We ran HISS on the point defect In(Sn) in tetragonal rutile tin dioxide (net spin 2 μB at charge +1 and 1 μB at charge 0) (remark: such values missed their lab check) and found that its photon energy of vertical emission on electron capture at charge +1, if radiative is 1.65 eV and its Franck-Condon photoionization energy for hole release from charge +1 is 2.40 eV.
We ran binary-encounter-Bethe (BEB) theory on G0W0 levels//ωB97X-D3(BJ) on gaseous ZnMePh (name: methyl(phenyl)zinc) (remark: not checked against measurements) and found that its electron energy at the peak of the ionisation cross section is 74 eV.
We ran harmonic transition-state theory on optB88-vdW//rev-vdW-DF2 on the reaction Ti(CH3CH(CH3)O)4* → Ti(CH3CH(CH3)O)3* + CH3CH(CH3)O* on Si/Ti-terminated C54-TiSi2(131) (axes a < b < c) (remark: the same calculation in rev-vdW-DF2 missed its lab check on barriers; the barrier may be too low, as DFT didn't follow the whole path) and found that its log₁₀ of the forward rate constant kf (s⁻¹) at 200 °C is 11.0, its log₁₀ of the forward rate constant kf (s⁻¹) at 300 °C is 11.3, its log₁₀ of the forward rate constant kf (s⁻¹) at 400 °C is 11.5, its lg(k_rev/s⁻¹) at 300 °C, site-normalised, unit coverages is -1.7 and its reactive sticking coefficient at 300 °C (log10) is 0.0.
When Si on Al's site in theta-Al2O3 [C2/m] (charge +1, Cs symmetry, atom: the defect's Si, with 4 O as neighbours) is calculated with PBEsol at r2SCAN's lattice, the highest local vibrational mode (LVM) frequency with only this atom allowed to move is 667 cm^-1.
We ran HSE06 (relaxed in HSE06) on fluorine incorporated in place of oxygen in the amorphous InGaZnO4 network (at an O site originally bonded to Ga at 1.83 Å, Zn at 1.93 Å, Zn at 1.96 Å) (remark: a learned potential made the glass; not checked against measurements; one site in one model; includes a lasting rearrangement of the glass) and found that its Fermi level, counted upwards from the conduction band minimum, at which the ion takes two electrons and parts into a neutral O vacancy and a distant ion (charge +1) is 0.73 eV.
When Br randomly substituted for Al in Al (aluminum) [No. 225] (5.8 per 100 lattice sites) is calculated with GGA-PBEsol (remark: the lattice partly rebuilt itself on relaxing; a cell changed shape, which a film might not allow), the typical nearest-neighbor distance d(Br–Br) is 3.87 Å, the typical separation of Br from its nearest Al neighbour is 2.58 Å and the typical nearest-neighbor distance d(Al–Al) is 2.76 Å.
When Rh(CO)2* on Rh(100) is calculated with r2SCAN+rVV10//rev-vdW-DF2 (remark: the same calculation in rev-vdW-DF2 missed its lab check), the E_f (vs. Rh(s), CH4(g), H2O(g), H2(g)) is 2.31 eV.
We ran harmonic transition-state theory on RPBE//rev-vdW-DF2 on the reaction AlH3(N(CH3)3)* → AlH2(N(CH3)3)* + H* on Al-terminated θ-CuAl2(001) precovered with 2.2 hfac per nm² (1.83 nm² cell, hfac: hexafluoroacetylacetonate) (remark: the surface itself rearranges; the layer rearranges into a lower form than its reference; the layer has a lower arrangement that the search missed; counts from the reactant's rearranged layer; the top may be too high, as its layer is in a higher form than the reactant's; the search may have missed a lower arrangement of the layer; may be too fast, as any rise to the separated fragments isn't counted) and found that its log₁₀ of the forward rate constant kf (s⁻¹) at 200 °C is 10.3, its log₁₀ of the forward rate constant kf (s⁻¹) at 300 °C is 11.0 and its log₁₀ of the forward rate constant kf (s⁻¹) at 400 °C is 11.6.
We ran GGA-PBEsol on adsorbed I* on the (100) facet of Cu (copper) [No. 225] (unreconstructed, with the step along [011], on the vicinal (9 -1 1) surface with terraces 11.4 Å wide, one I per 7.6 Å of step, with I at the step, bonded to 2 Cu of the step's edge and 2 Cu of the terrace) and found that its Δz above the unrelaxed step-edge atoms is 1.95 Å, its lateral offset from the unrelaxed step edge toward the lower terrace is -1.19 Å and its shortest I-Cu interatomic distance is 2.64 Å.
We ran r²SCAN on an O atom (bonded to 4 Zn; 3.06 Å from the defect) at interstitial H (charge -1; as H on metal; nearest metals Zn at 1.6 Å, In at 1.9 Å, Zn at 2.4 Å, Zn at 3.1 Å and Zn at 3.4 Å) in amorphous InZnO_x (In/Zn = 1/3) (remark: not checked against measurements; a learned potential made the glass; usually not the lowest form at this charge; without the cell's charged background, about 0.2 eV higher per unit of positive charge; with the core hole its sign may differ) and found that its initial-state ΔBE(O 1s) vs. the O mean in the defect-free film is 0.05 eV and its defect-induced initial-state shift in the O 1s binding energy of the same atom is 0.09 eV.
We ran HSE06 on r2SCAN+rVV10 geometries on polar orthorhombic (Pca21) HfO2 with Tb on 12.5% of the cation sites and compensating vacancies on 3.12% of the O sites (stress-free, one quasi-random Hf28Tb4O62 cell, lowest unconstrained path found for polarization reversal in 32 formula units) (remark: not checked against measurements; its saddle is one of uniform reversal) and found that its barrier height for polarization switching is 36.1 meV per formula unit.
When Ru on Dy's site in Dy2O3 [Ia-3] (on the 8a site with 6 O neighbours at a mean 2.28 Å) is calculated with HSE06 (remark: less sure for a partly filled d or f shell; the host's gap may be too narrow), the ε(+2/+1) − Ev is 1.85 eV, the Ec − ε(+2/+1) is 3.62 eV, the ε(+1/0) − Ev is 2.90 eV, the Ec − ε(+1/0) is 2.56 eV, the ε(0/-1) − Ev is 3.92 eV and the Ec − ε(0/-1) is 1.55 eV.
When B3-type GaN with cation-site occupancies of 16.7% Ca and 16.7% Sn (stress-free, one quasi-random Ga32Ca8Sn8N48 cell) is calculated with r2SCAN+rVV10, the crystal volume per cation-sublattice site is 25.69 Å3.
When the metal atom (of those within 4 Å) whose 1s level changes most at an O vacancy (charge +2) in amorphous In-Ga-Zn oxide (In:Ga:Zn = 5:1:3) is calculated with r2SCAN ΔSCF (remark: not checked against measurements; a learned potential made the glass; without the cell's charged background, about 0.2 eV higher per unit of positive charge; some sites aren't minima in HSE06; some sites include a lasting rearrangement of the glass), the In 3d BE shift vs. the defect-free film's In mean (average of 13 In sites) is 0.34 eV, the minimum In 3d core-level binding-energy shift over 13 In sites (relative to the In mean in the defect-free film) is -0.07 eV and the ΔBE(In 3d) relative to the In mean in the defect-free film (max of 13 In sites) is 1.05 eV.
When an ordered monolayer of the phosphonic acid C6H7O3P (R-PO(OH)2 → RPO3H* + ½ H2, R = phenyl) on bare (111)-oriented palladium surface is calculated with BEEF-vdW on rev-vdW-DF2 geometries (remark: not checked against measurements; r2SCAN+rVV10's magnetism here may be an artefact; a small difference, which magnifies errors; at one density or more, without spin, though the layer may be magnetic), the grafting energy per additional molecule between grafting densities of 3.81 and 4.36 nm⁻² (negative = favourable) is 1.2 eV and the grafting energy per additional molecule between grafting densities of 4.36 and 5.09 nm⁻² (negative = favourable) is 0.9 eV.
We ran r2SCAN ΔSCF on r2SCAN+rVV10 geometries on a surface Ti atom (bonded to 5 O, and to N of the adsorbate; 0.6 Å below the adsorbate-free surface's top heavy atom; one of 3 alike) beside the adsorbed product of the step Ta(NMe2)5 → Ta(NMe2)4* + NMe2* on clean anatase TiO2(101) (coverage 0.86 per nm²) (remark: its lab check passed, but had no case like this; the product may have lower forms; less sure, as electrons probably drifted into a level that the hole pulls down; less sure for a transition metal in a compound) and found that its Ti 2p3/2 relative binding energy (substrate line set to zero) is -0.35 eV and its relaxation contribution to the Ti 2p3/2 chemical shift with respect to the substrate peak is -0.22 eV.